DFT results

According to PBEsol, the band of the O-H stretch of weakly hydrogen-bonded OH bonded to Ga and Si (one mode per cell) at the reacting site after the step O-SiMe3* + GaMe3 → O-GaMe2* + SiMe4 (earlier: SiMe3(NMe2) binds at O-H and loses NMe2 as HNMe2) on α-cristobalite SiO₂(101) with a single-silanol density of 4.9 nm⁻² (simulation cell of 1.6 nm²) (remark: such values missed their lab check in r2SCAN+rVV10; the product may have lower forms) has a harmonic frequency of 3380 cm-1.